When the gas-phase dissociative electron attachment e⁻ + WOCl4(NHMe2) → WOCl4⁻ + HNMe2 is calculated with r2SCAN-D4//ωB97X-D3(BJ) (remark: not checked against measurements), the thermochemical threshold energy at 0 K is -2.37 eV.
When the gas-phase ion-pair formation e⁻ + BHMeCl → BHCl⁺ + CH3⁻ + e⁻ is calculated with ωB97M-V//ωB97X-D3(BJ) (remark: not checked against measurements), the thermochemical threshold energy at 0 K is 11.97 eV.
We ran B2GP-PLYP-D3(BJ)//ωB97X-D3(BJ) on the gas-phase ion-pair formation e⁻ + ZrCl4(PH3) → ZrCl4⁻ + PH3⁺ + e⁻ (remark: not checked against measurements) and found that its thermochemical threshold energy at 0 K is 8.67 eV.
When the gas-phase dissociative ionization e⁻ + AlMe(OH)2 → Al(OH)2 + CH3⁺ + 2 e⁻ is calculated with ωB97M-V//ωB97X-D3(BJ) (remark: not checked against measurements), the thermochemical threshold energy at 0 K is 13.43 eV.
We ran r2SCAN-D4//ωB97X-D3(BJ) on the gas-phase dissociative ionization e⁻ + Co(CO)2(NO)(CNMe) → Co(CO)2(CNMe)⁺ + NO + 2 e⁻ (CNMe: methyl isocyanide) (remark: not checked against measurements) and found that its thermochemical threshold energy at 0 K is 9.28 eV.
We ran ωB97M-V//ωB97X-D3(BJ) on dissociative electron capture by gaseous ZrCl₂(OH)₂ to give ZrCl(OH)₂⁻ and atomic chlorine (remark: not checked against measurements) and found that its thermochemical threshold energy at 0 K is 4.45 eV.
When dissociative electron attachment to gas-phase ZrCl₃(OCH₂CF₃) producing ZrCl₃⁻ and OCH₂CF₃ is calculated with r2SCAN-D4//ωB97X-D3(BJ) (remark: not checked against measurements; a ground state's spin is unsure), the thermochemical threshold energy at 0 K is 3.55 eV.
When e + WO₂Br → O + WOBr+ + 2e (dissociative ionization, gas phase) is calculated with CCSD(T)//ωB97X-D3(BJ) (remark: not checked against measurements; some of this molecule's thresholds have a large triples correction), the thermochemical threshold energy at 0 K is 15.51 eV.
When the gas-phase dissociative ionization e⁻ + NbOCl2 → NbCl2⁺ + O + 2 e⁻ is calculated with ωB97M-V//ωB97X-D3(BJ) (remark: not checked against measurements), the thermochemical threshold energy at 0 K is 15.24 eV.
When the gas-phase dissociative electron attachment e⁻ + GeCl4(py) → GeCl3(py)⁻ (as loosely held pieces) + Cl (py: pyridine) is calculated with ωB97M-V//ωB97X-D3(BJ) (remark: not checked against measurements), the thermochemical threshold energy at 0 K is -0.31 eV.
We ran CCSD(T)//ωB97X-D3(BJ) on the dipolar dissociation (DD) channel e⁻ + LaCl₂I → I⁻ + [LaCl₂]⁺ + e⁻ (gas phase) (remark: not checked against measurements) and found that its thermochemical threshold energy at 0 K is 6.81 eV.
When the dipolar dissociation (DD) channel e⁻ + CH₃F → H⁻ + [CH₂F]⁺ + e⁻ (gas phase) is calculated with PBE0-D3(BJ)//ωB97X-D3(BJ) (remark: not checked against measurements), the thermochemical threshold energy at 0 K is 12.70 eV.
We ran r2SCAN-D4//ωB97X-D3(BJ) on the gas-phase electron-impact dissociative ionization CH₂FCHF₂ + e⁻ → CHF₂CH₂⁺ (rearranged) + F + 2e⁻ (parent molecule: 1,1,2-trifluoroethane) and found that its thermochemical threshold energy at 0 K is 12.14 eV.
We ran CCSD(T)//ωB97X-D3(BJ) on the gas-phase dissociative ionization e⁻ + MoMeCl3 → MoCl3⁺ + CH3 + 2 e⁻ (remark: not checked against measurements) and found that its thermochemical threshold energy at 0 K is 11.23 eV.
We ran CCSD(T)//ωB97X-D3(BJ) on the dipolar dissociation (DD) channel e⁻ + SnH₃I → H⁻ + [SnH₂I]⁺ + e⁻ (gas phase) (remark: not checked against measurements) and found that its thermochemical threshold energy at 0 K is 9.91 eV.
We ran ωB97M-V//ωB97X-D3(BJ) on the gas-phase negative-ion formation process SiF + e⁻ → F + Si⁻ (remark: not checked against measurements) and found that its thermochemical threshold energy at 0 K is 4.85 eV.